Simulation summary

rhombohedral Ca2BiSbO6 in R3, no. 146, substitutional Pb on the Bi site (PbBi), 1 in 4 | HSE06 hybrid DFT | calculated largest spacing between adjacent energy levels near the Fermi level 2.044 eV | calculated energy of the lowest unoccupied state relative to the highest occupied state 0.926 eV | net μ_spin per cell 1 μB | maximum local spin moment 0.257 μB
tetragonal Y2ScIn2(100) surface in P4/mbm, no. 127, 15.6 Å film | HSE06 hybrid DFT | DOS near EF (about ±0.2 eV) 0.612 states/eV per atom
orthorhombic Y2GaTe in Cmcm, no. 63 | r2SCAN meta-GGA | formation energy from the elements -1.2 eV atom⁻¹
monoclinic Se2S in P21, no. 4 | B3PW91 | calculated largest spacing between adjacent energy levels near the Fermi level 2.669 eV | calculated energy of the lowest unoccupied state relative to the highest occupied state 2.669 eV
tetragonal CrCo5Al4(110) surface in P4/mmm, no. 123, 4.0 Å film | DFT (PBEsol) | work function 4.8 eV
fluorite-type PtAl2, substitutional Zn on the Al site (ZnAl), 1 in 16 | AM05 (remark: doubtful: it includes the strain energy of another functional's geometry) | substitution energy 0.8 eV
cubic KH in Fm-3m, no. 225, neutral native H interstitial (H_i), 32-atom cell, K-rich | DFT (PBEsol) | formation energy 1.7 eV
tetragonal YZrAs(100) surface in I4/mmm, no. 139, 8.1 Å film | r2SCAN meta-GGA | mean NN distance 2.899 Å | slab thickness between the outermost nuclei 6.483 Å | shortest interatomic distance 2.841 Å
MgYPt4Al2 in R-3m, (11-20) surface, 10.7 Å film | r²SCAN+D3(BJ)-ATM (remark: doubtful: it includes the strain energy of another functional's geometry) | γ_surf 1.7 J/m^2
MgAuIn, (110)-oriented slab, about 9 Å thick, with Ag for the outermost Au | r2SCAN meta-GGA | work function 4.1 eV
orthorhombic SrH2O2 in Pnma, no. 62, substitutional Sc on the Sr site (ScSr), 1 in 8 | GW (G₀W₀@r²SCAN) | calculated largest spacing between adjacent energy levels near the Fermi level 3.840 eV | calculated energy of the lowest unoccupied state relative to the highest occupied state 1.487 eV
Mg4In3 in P63/m, (0001) surface, 10.6 Å film | r2SCAN meta-GGA | γ_surf 0.4 J/m^2